Computed values

* V_O with NH added near the interface of o-Hf0.5Zr0.5O2(100) on a-SiO2, within orthorhombic-phase Hf0.5Zr0.5O2 at a distance of 0.3 Å from interface 1: HISS (remark: one site in one model; the passivant doesn't stay bonded at the defect; includes a wider rearrangement of the stack; its depth differs with its charge; not checked against measurements) binding energy (positive if bound) relative to a free NH radical (Fermi level at the VBM of orthorhombic Hf0.5Zr0.5O2) 9.72 eV